CdSe(110) (F-43m) on top of Si2CN4(100) (Aea2); r²SCAN+rVV10 with HSE06 band edges; valence offset (film less substrate) 1.76 eV; conduction offset (film less substrate) -2.62 eV
Pca21 ZrO2(110) on R-3c Al2O3(01-12); r²SCAN+rVV10 with HSE06 band edges; valence offset (film less substrate) 0.716 eV; conduction offset (film less substrate) -1.98 eV